Relaxed structures from a DFT study of an N vacancy near the interface of SiO2 on GaN(1-100)

They can include metastable forms and reference structures, such as a clean host or a free molecule. Learned potentials proposed many of the starting structures, and made any amorphous part.

A periodic cell (Ga160H8N159O140Si70, net moment 1 μB), relaxed in HSE06:
537
Lattice="12.7344 10.3688 0 -12.7344 10.3688 0 -0.7418 0.9081 25.2844" pbc="T T T"
N -1.834 4.706 0.429
N -1.835 15.075 0.422
Ga -1.824 2.732 0.607
N 4.58 4.838 0.632
Ga 1.397 8.049 0.606
N -11.27 10.04 0.613
N 1.466 10.04 0.605
Ga -1.826 13.1 0.599
N 4.58 15.208 0.641
Ga 1.397 18.418 0.611
Ga 1.407 2.797 0.7
N -5.01 4.614 0.715
N 1.398 4.75 0.68
Ga -1.798 7.937 0.66
Ga -4.992 8.018 0.705
Ga 7.744 8.022 0.701
N -1.88 9.892 0.651
N 10.856 9.894 0.655
Ga 1.409 13.167 0.693
N -5.014 14.982 0.702
N 1.401 15.12 0.677
Ga -1.797 18.308 0.658
Ga -8.18 8.057 0.811
Ga 4.556 8.059 0.803
N -8.112 10.012 0.837
N 4.626 10.015 0.832
Ga -8.139 13.249 0.811
Ga 4.598 13.251 0.811
N -5.035 9.988 0.912
N 7.703 9.991 0.913
Ga -5 13.067 0.943
Ga 7.739 13.069 0.956
Ga -0.212 0.243 1.508
Ga -0.248 5.428 1.482
Ga -0.211 10.611 1.5
Ga -3.391 15.735 1.547
Ga -0.247 15.798 1.475
N -0.22 2.192 1.588
Ga -3.384 5.365 1.564
Ga 2.975 5.483 1.594
N -3.387 7.313 1.635
N -0.179 7.381 1.592
N -0.22 12.561 1.577
Ga 2.973 15.852 1.601
N -3.386 17.684 1.631
N -0.18 17.75 1.594
Ga -6.558 5.428 1.66
Ga 6.176 5.428 1.651
N -6.572 7.371 1.693
N 2.925 7.425 1.671
N 6.164 7.372 1.686
Ga -3.385 10.583 1.726
Ga 9.352 10.585 1.731
Ga -9.746 10.653 1.701
Ga 2.99 10.654 1.693
N -3.328 12.527 1.727
N 9.411 12.531 1.74
N -9.75 12.603 1.694
N 2.986 12.605 1.689
N 2.923 17.794 1.678
Ga -6.585 10.638 1.842
Ga 6.151 10.64 1.84
N -6.618 12.576 1.836
N 6.117 12.578 1.84
Ga -0.22 2.828 3.429
N -3.364 4.781 3.447
N -0.222 4.791 3.361
N 2.982 4.813 3.431
Ga -0.197 8.012 3.427
N -0.203 9.976 3.377
Ga -0.221 13.197 3.417
N -3.38 15.146 3.418
N -0.225 15.16 3.353
N 2.977 15.184 3.44
Ga -0.2 18.381 3.43
N -0.206 20.346 3.385
Ga -3.354 2.827 3.536
Ga 2.968 2.856 3.513
Ga -9.79 8.027 3.507
Ga -6.572 8.001 3.529
Ga -3.378 7.971 3.471
Ga 2.949 8.029 3.498
Ga 6.165 8.002 3.522
Ga 9.357 7.975 3.469
N -3.38 9.93 3.527
N 9.358 9.935 3.533
N -9.769 9.985 3.508
N 2.971 9.987 3.499
Ga -3.36 13.193 3.521
Ga 2.971 13.227 3.507
N -6.572 15.172 3.49
N 6.163 15.174 3.502
N -6.584 9.95 3.615
N 6.153 9.952 3.612
Ga -6.581 13.222 3.609
Ga 6.154 13.224 3.613
Ga 1.364 5.434 4.334
Ga -1.784 15.79 4.348
Ga 1.356 15.802 4.343
N -1.766 2.193 4.434
N 1.357 2.209 4.393
Ga -4.955 5.424 4.4
Ga -1.761 5.425 4.385
Ga 4.558 5.445 4.395
N -8.192 7.39 4.428
N -4.967 7.368 4.425
N -1.77 7.372 4.391
N 1.365 7.386 4.409
N 4.546 7.39 4.42
N 7.768 7.368 4.419
Ga -11.382 10.622 4.38
Ga -1.769 10.595 4.38
Ga 1.357 10.625 4.368
Ga 10.967 10.601 4.393
N -4.955 12.556 4.447
N -1.77 12.552 4.409
N 1.36 12.58 4.379
Ga -4.959 15.791 4.388
Ga 4.554 15.814 4.405
N -1.773 17.741 4.393
N 1.358 17.754 4.418
Ga -8.192 10.617 4.462
Ga -4.961 10.596 4.456
Ga 4.544 10.62 4.457
Ga 7.774 10.599 4.456
N -8.193 12.572 4.459
N 4.541 12.575 4.46
N 7.779 12.559 4.453
Ga 1.363 2.84 6.233
N -4.955 4.786 6.24
N 1.399 4.79 6.175
N 4.578 4.795 6.228
Ga -1.778 8.014 6.229
Ga 1.385 8.033 6.24
N -11.375 9.983 6.224
N -1.784 9.969 6.221
N 1.374 9.985 6.209
N 10.956 9.969 6.233
Ga -1.792 13.195 6.236
Ga 1.364 13.207 6.218
N -4.964 15.151 6.228
N -1.793 15.152 6.199
N 1.367 15.163 6.193
N 4.565 15.168 6.242
Ga -1.774 18.38 6.237
Ga -1.783 2.85 6.262
N -1.729 4.808 6.271
Ga -8.187 8.017 6.269
Ga -4.972 8.007 6.262
Ga 4.555 8.021 6.26
Ga 7.763 8.009 6.256
N -8.19 9.967 6.277
N -4.974 9.959 6.278
N 4.55 9.972 6.272
N 7.761 9.961 6.276
Ga -8.178 13.211 6.273
Ga -4.965 13.197 6.27
Ga 4.555 13.215 6.275
Ga 7.77 13.2 6.276
Ga 1.369 18.392 6.255
Ga 2.975 5.436 7.123
N -9.781 12.562 7.143
N 2.952 12.571 7.145
Ga -6.558 15.793 7.145
Ga -3.372 15.785 7.15
Ga -0.214 15.793 7.146
Ga 2.954 15.804 7.139
N -0.218 2.223 7.199
Ga -3.355 5.418 7.164
Ga -0.1 5.47 7.23
N -6.583 7.375 7.167
N -3.363 7.368 7.153
N -0.193 7.42 7.188
N 2.962 7.389 7.192
N 6.154 7.376 7.162
Ga -9.787 10.61 7.163
Ga -6.583 10.604 7.161
Ga -3.37 10.597 7.16
Ga -0.205 10.603 7.154
Ga 2.953 10.617 7.158
Ga 6.153 10.608 7.161
Ga 9.363 10.602 7.159
N -6.57 12.561 7.161
N -3.376 12.555 7.183
N -0.213 12.56 7.153
N 6.164 12.566 7.166
N 9.359 12.559 7.186
Ga 6.174 15.794 7.154
N -3.365 17.737 7.152
N -0.198 17.746 7.205
N 2.952 17.758 7.203
Ga -0.21 20.989 7.177
N 2.985 4.785 8.946
Ga -0.325 2.873 9.039
N -3.4 4.76 8.997
Ga -6.59 8.01 9.005
Ga -3.347 7.983 8.987
Ga -0.17 8.017 9.048
Ga 2.967 8.035 9.044
Ga 6.145 8.012 9
N -3.377 9.947 8.989
N -9.791 9.976 8.994
N -6.593 9.96 8.982
N -0.208 9.965 8.987
N 2.956 9.977 8.984
N 6.139 9.961 8.981
N 9.337 9.953 8.985
Ga -9.787 13.203 8.96
Ga -6.573 13.202 8.988
Ga -3.394 13.197 9.019
Ga -0.227 13.2 8.978
Ga 2.955 13.205 8.968
Ga 6.154 13.207 8.995
Ga 9.315 13.178 9.028
N -3.38 15.147 8.993
N -6.555 15.155 8.983
N -0.222 15.158 8.989
N 2.951 15.164 8.97
N 6.165 15.16 8.994
Ga -3.369 18.37 8.983
N -0.219 20.326 8.997
Ga -0.183 18.378 9.057
Ga 2.951 18.396 9.059
N 1.328 2.203 9.834
Ga 1.348 5.496 9.758
Ga -1.787 5.289 9.944
Ga -4.973 5.398 9.944
Ga 4.569 5.437 9.861
N -4.965 7.349 9.857
N -1.751 7.282 9.93
N 7.762 7.348 9.857
Ga -11.375 10.591 9.929
Ga -8.189 10.589 9.903
Ga -4.996 10.61 9.868
Ga -1.79 10.603 9.902
Ga 1.377 10.578 9.931
Ga 4.548 10.594 9.905
Ga 7.728 10.613 9.875
Ga 10.923 10.567 9.92
N -8.178 12.549 9.858
N 1.365 12.544 9.858
N -4.997 12.569 9.946
N -1.804 12.562 9.936
N 4.557 12.554 9.867
Ga -4.964 15.765 9.932
Ga -1.806 15.774 9.948
Ga 1.367 15.819 9.907
Ga 4.552 15.808 9.875
N -1.869 2.138 9.979
N -8.187 7.39 9.977
N 4.553 7.387 9.969
N 7.717 12.568 9.959
N -1.785 17.729 9.951
N 1.415 7.43 10.072
N 1.398 17.764 10.078
Ga 1.35 2.887 11.608
N 1.32 4.85 11.601
Ga -4.965 8.027 11.64
Ga 7.768 8.024 11.641
Ga 1.368 13.232 11.636
N 4.556 4.798 11.66
N -1.789 9.923 11.706
N 10.938 9.932 11.738
N -8.209 9.957 11.723
N -5.02 9.97 11.666
N 4.526 9.955 11.722
N 7.712 9.968 11.672
Ga -8.191 13.21 11.654
Ga 4.545 13.211 11.667
N 1.355 15.196 11.715
N 4.553 15.168 11.677
Ga -1.822 2.821 11.8
N -4.959 4.765 11.802
N -1.852 4.768 11.82
Ga -8.164 8.022 11.842
Ga -1.772 7.968 11.751
Ga 4.571 8.021 11.834
N -11.358 9.933 11.752
N 1.381 9.934 11.755
Ga -5.027 13.191 11.809
Ga -1.799 13.21 11.772
Ga 7.699 13.19 11.821
N -4.953 15.134 11.792
N -1.834 15.157 11.8
Ga -1.783 18.357 11.777
Ga 1.411 8.015 12.006
Ga 1.405 18.38 12.01
N -9.808 12.601 12.488
N 2.941 12.592 12.517
N -0.174 2.139 12.604
Ga 2.955 5.417 12.577
N -6.489 7.327 12.603
N 6.243 7.326 12.598
N -3.415 7.411 12.636
Ga -3.409 10.564 12.575
Ga 9.313 10.566 12.597
N -3.401 12.499 12.629
N -0.174 12.504 12.608
Ga -6.597 15.74 12.64
N -3.422 17.777 12.646
Ga -0.218 5.363 12.709
Ga -6.606 10.542 12.659
Ga -0.211 10.533 12.68
Ga 6.125 10.536 12.664
Ga -9.784 10.62 12.704
Ga 2.955 10.611 12.714
N -6.654 12.505 12.72
N 6.078 12.499 12.728
N 9.312 12.497 12.662
Ga -0.219 15.729 12.747
Ga 6.135 15.739 12.653
Ga 2.976 15.775 12.654
Ga -0.21 20.907 12.69
Ga -3.409 5.433 12.818
Ga -3.399 15.799 12.808
N -0.242 7.313 12.892
N -0.245 17.684 12.906
N 3.093 7.36 13.082
N 3.098 17.735 13.1
H -3.37 12.761 13.614
H 9.332 12.763 13.646
O 2.813 4.459 14.077
Si -9.869 13.245 14.124
Si 0.031 2.765 14.229
O -0.173 4.345 14.215
Si -6.362 7.962 14.245
Si 6.365 7.952 14.245
Si -3.516 8.172 14.24
O -6.639 9.531 14.178
O 6.087 9.521 14.181
O -3.569 9.764 14.174
O 9.144 9.757 14.19
H -9.846 10.295 14.189
H 2.884 10.273 14.195
Si 0.029 13.119 14.238
Si 2.882 13.224 14.158
O -0.192 14.698 14.243
O -6.75 14.776 14.169
O 2.871 14.808 14.151
O 5.973 14.767 14.179
O -0.233 9.601 14.252
Si -6.996 13.211 14.322
Si 5.741 13.198 14.332
Si -3.526 18.534 14.252
O -0.231 19.977 14.264
Si -0.588 8.064 14.498
Si -0.59 18.44 14.509
O -3.282 5.046 14.597
O -3.264 15.414 14.588
O 1.497 2.3 14.767
O 1.497 12.658 14.774
O 4.257 12.715 14.818
O -8.493 12.76 14.793
O -7.525 7.077 14.936
O 5.202 7.059 14.925
Si 3.626 7.458 14.867
O -4.905 7.597 14.874
O 7.819 7.584 14.881
O -2.131 7.742 14.923
Si 3.634 17.85 14.879
O -2.134 18.118 14.93
O -1.094 1.952 15.05
O -1.094 12.295 15.052
O -6.116 12.523 15.454
O 6.646 12.523 15.451
O 0.159 7.382 15.747
O -9.046 8.913 15.678
O 3.68 8.89 15.668
O 2.849 6.423 15.827
O 2.852 16.816 15.835
O 0.157 17.751 15.754
Si -3.386 4.725 16.167
Si -3.382 15.087 16.156
O -4.845 14.507 16.477
O 7.893 14.506 16.504
Si -1.37 2.318 16.595
O -2.345 3.571 16.607
Si -1.376 12.671 16.593
O -2.356 13.92 16.596
Si -5.483 13.087 16.823
Si 7.253 13.084 16.833
O -4.5 11.871 17.144
O 8.228 11.864 17.162
O 0.033 2.723 17.267
O -3.154 5.887 17.262
Si 3.892 9.144 17.273
Si -8.841 9.159 17.284
O 0.025 13.089 17.263
O -3.148 16.242 17.26
Si 0.093 7.578 17.366
O -1.973 11.411 17.4
O 10.763 11.424 17.394
Si 0.094 17.947 17.372
Si 2.78 6.399 17.457
Si 2.785 16.78 17.465
O 0.395 9.152 17.579
O -9.947 10.285 17.647
O 2.79 10.275 17.633
O 0.396 19.52 17.587
O 1.241 6.576 17.914
O 3.626 7.689 17.947
O 1.245 16.948 17.921
O -9.105 7.703 17.956
O -7.456 9.628 18.004
O 5.277 9.613 17.995
O 3.408 5.082 18.141
O -6.428 13.364 18.084
O 6.288 13.357 18.081
O 3.416 15.463 18.146
O -1.256 7.276 18.177
Si -3.383 11.467 18.193
Si 9.359 11.463 18.196
O -1.256 17.642 18.178
Si -11.297 9.977 18.485
Si 1.44 9.977 18.474
Si -2.625 6.552 18.629
Si -2.624 16.912 18.626
Si 0.435 2.497 18.813
O 9.044 10.037 18.8
O -3.719 10.05 18.806
Si 0.437 12.867 18.806
O 1.655 3.443 19.129
O -3.79 7.54 19.143
O -11.929 11.324 19.062
O 0.818 11.328 19.052
O 1.654 13.821 19.11
O -3.789 17.898 19.142
Si 3.104 4.03 19.343
O -3.312 12.624 19.323
O 9.421 12.615 19.331
Si 3.099 14.411 19.345
O -8.57 13.197 19.403
O 4.16 13.211 19.423
Si -6.987 12.947 19.53
Si 5.741 12.945 19.533
Si -7.107 9.865 19.597
Si 5.627 9.856 19.587
O 1.847 9.001 19.67
O 1.847 19.368 19.678
O -0.778 2.937 19.761
Si -4.185 8.925 19.844
Si 8.558 8.92 19.839
O -6.681 11.402 19.823
O 6.038 11.397 19.816
O -0.772 13.303 19.761
O -2.307 5.623 19.941
O -2.303 15.984 19.938
O -5.8 8.998 20.048
O 6.943 9.002 20.034
Si -2.133 2.403 20.43
Si -2.132 12.773 20.424
O -8.426 9.6 20.52
O 4.313 9.58 20.514
O 3.119 4.707 20.798
Si -9.811 8.801 20.845
Si 2.921 8.791 20.835
O -6.334 13.789 20.755
O 6.409 13.779 20.758
O 3.093 15.094 20.799
O 3.334 7.256 20.933
O 3.352 17.64 20.95
O -1.845 11.292 20.962
O 10.894 11.294 20.971
O -4.569 5.334 21.168
O 5.482 5.818 21.228
O -3.315 9.119 21.214
O 9.422 9.117 21.212
O -4.565 15.703 21.164
O 5.475 16.17 21.23
Si -2.968 5.092 21.33
Si -2.965 15.458 21.328
O -2.634 3.512 21.483
Si 3.886 5.897 21.53
O -2.632 13.878 21.481
Si 3.881 16.268 21.537
Si -6.037 15.16 21.55
Si 6.697 15.153 21.555
O -0.677 9.003 21.78
Si -2.024 9.924 21.796
O -0.677 19.371 21.785
Si -2.023 20.292 21.8
O -10.676 9.182 22.142
O 2.059 9.176 22.135
O -2.388 5.768 22.719
O -2.385 16.137 22.715
Si 0.584 9.306 22.789
Si 0.582 19.676 22.796
O 3.494 5.793 23.109
O -12.423 10.889 23.131
O 0.317 10.889 23.122
O 3.492 16.161 23.116
O -6.023 15.055 23.173
O 6.712 15.053 23.179
O -2.21 10.431 23.312
O 10.522 10.428 23.316
O -4.523 11.044 23.838
O 8.215 11.052 23.839
O -7.308 11.073 23.902
O 5.433 11.082 23.9
O -10.107 11.265 23.862
O 2.633 11.269 23.855
O -4.458 6.609 23.964
O -4.457 16.98 23.957
Si -2.853 6.466 24.116
O -7.098 6.815 24.147
O 5.637 6.821 24.138
Si -2.852 16.836 24.11
O 0.559 8.446 24.151
O 0.56 18.814 24.157
Si -5.826 5.855 24.267
Si -2.99 11.406 24.294
Si 9.747 11.409 24.298
Si -11.638 11.665 24.276
Si 1.1 11.666 24.268
Si -5.827 16.228 24.258
O -2.641 2.601 24.381
O 0.79 2.858 24.382
Si 4.046 6.621 24.37
O -2.288 7.922 24.384
O -2.645 12.967 24.375
O 0.794 13.227 24.375
Si 4.045 16.989 24.377
O -2.286 18.291 24.382
O -9.25 8.097 24.53
O 3.484 8.098 24.524
H -5.692 8.732 24.476
H 7.046 8.738 24.471
Si -8.704 11.672 24.514
Si 4.035 11.677 24.51
Si -5.874 11.539 24.554
Si 6.865 11.545 24.557
O -8.659 13.264 24.556
O 4.081 13.269 24.555
O -5.785 13.11 24.667
O 6.957 13.116 24.677
H 0.684 5.99 24.998
H 0.692 16.364 24.996
